Calculated properties

m-HfO$_2$, $\mathrm{N_{i}}$–$\mathrm{Ti_{Hf}}$ complex, charge 0, spin 1/2, about C1 symmetry, nucleus: O with 3 Hf at 2.05 to 2.09 Å, 3.17 Å from the atom with the most spin
functional: PBEsol on HSE06 geometries
remark: this charge is never the stable one
isotropic hyperfine parameter a for ¹⁷O: -8.05 MHz
A$_{dip}$(¹⁷O) (A∥ = A$_{iso}$ + 2A_dip): -6.14 MHz
eQV_zz/h at the ¹⁷O nucleus: -0.93 MHz
atomic spin population (Voronoi partitioning): 0.037 electrons